We ran r²SCAN on HSE06 geometries on Si-site vanadium neighboring C-site F in 4H-SiC [P6<sub>3</sub>mc] (4H polytype, charge +2, spin 1, on the hexagonal site of C and the quasi-cubic site of Si, about C1 symmetry, nucleus: C with 3 Si at 1.85 to 1.86 Å and 1 V at 1.99 Å, 1.99 Å from the atom with the most spin) (remark: in a test radical the isotropic part was over 25% off the all-electron value) and found that its isotropic ¹³C hyperfine coupling a is -13.6 MHz and its axial ¹³C hyperfine coupling b (A∥ = a + 2b) is 0.21 MHz.

We ran HSE06 hybrid DFT on Ru on C's site in C [Fd-3m] (charge +1, spin 1/2, about D2d symmetry, nucleus: C with 4 C at 1.54 to 1.56 Å, 2.96 Å from the atom with the most spin, mean of 8 alike) and found that its isotropic ¹³C hyperfine coupling a is -1.25 MHz, its axial ¹³C hyperfine coupling b (A∥ = a + 2b) is 0.66 MHz, its net spin on the atom (in its Voronoi cell) is -0.001 electrons and its net p spin on the atom (in its PAW sphere) is -0.001 electrons.